Simulation summary

formula & symmetry & theory & shear elastic modulus [GPa] & Young's modulus of elasticity [GPa] \\
\hline
GaCu₃Mn₆ & P4mm & DFT (r2SCAN) & 52 & 132 \\
ScIBr & R3m & r2SCAN+rVV10 & 15 & 38 \\
CuLuO₃ & Pbcm & r2SCAN+U & 69 & 179 \\
GaNi₆Co & P6̄m2 & DFT (r2SCAN) & 94 & 246 \\
Mg₃NF₃ & Pm3̄m & DFT (r2SCAN) & 92 & 220 \\
ScFe₂O₂F₅ & P2₁/c & r2SCAN+U & 35 & 92 \\
Rb6Ti7Te14 & R3 & DFT (r2SCAN) & 17 & 42 \\
Ni₁₆Co₅Zr₃ & P4̄3m & DFT (r2SCAN) & 93 & 241 \\
Rh₅Re₂Nb & Pmmn & DFT (r2SCAN) & 163 & 416 \\
ordered Cs₁.₅Rb₀.₅PbSn & Cc & r2SCAN+rVV10 & 5 & 13 \\
Be7C2N2 & P-4m2 & DFT (r2SCAN) & 150 & 361 \\
Co₅La₆GeC₅ & Pmmm & DFT (r2SCAN) & 41 & 109 \\
K₃Mg₄Ga₄(NO)F₂₄·H₂O & P1 & DFT (r2SCAN) & 34 & 83 \\
CoNiCa₂N₂ & P4₂/mnm & DFT-PBEsol & 61 & 155 \\
VSe₂ (vanadium diselenide) & Pa3̄ & r2SCAN+rVV10 & 55 & 134 \\
WReFe2Pt4 & P4/mmm & DFT (r2SCAN) & 123 & 320 \\